Simulation summary

Calculations on ordered Ga0.75Al0.25P (space group I-42m, no. 121) with r²SCAN yield a max. Γ phonon freq. (computed cell) of 444.7 cm⁻¹.

With HISS, we obtain for SrAgO2 (space group P4/mmm) (+1.6% uniaxial strain along [001]) a mean atomic volume of 14.8 A^3/atom.

Calculations on wurtzite BeO (space group P63mc) (-1% uniaxial strain along [11-20]) with r²SCAN yield a strain averaged over the two transverse directions of 0.185 %.

Calculations on ZrYP2 (space group R-3m, no. 166) with r²SCAN yield a DOS within ~0.2 eV of EF of 0.377 states/eV per atom, an average band velocity magnitude at EF of 6.402 10⁵ m/s, an unscreened plasma energy averaged over polarisation directions of 5.024 eV, a Drude ħω_p (ab-plane component) of 5.099 eV, a Drude plasma frequency for light polarized along c of 4.870 eV and a ⟨ρλ⟩ (orientational average) of 14.24 10⁻¹⁶ Ω m².